Calculated properties

* Co2 O4 Pt1 Sn1 in #12, biaxially strained by +1.6% in the (001) plane, cell otherwise fixed: PET-OMAD-S (machine-learned potential) strain energy E_s 8.151 meV per atom, average in-plane stress (tensile positive) 7.299 GPa
* Pb2GaSbO6 in P4/mmm, +1.5% uniaxial strain along [110]: HSE06@PBE computed bandgap energy 1.80 eV
* Bi1 Cu6 In1 in #25, -1.5% biaxial strain parallel to (001): DFT-LDA computed bandgap energy 0.00 eV
* WSe2, sheet, on the lattice of WS2: GGA-PBE ionization potential (IP) 4.97 eV